First-principles data

AsGa$_{4}$In$_{3}$P$_{6}$ in R3m, under biaxial strain of +2% in the (0001) plane / PET-OMAD-S (machine-learned potential) / mean atomic volume: 23.4 Å3/atom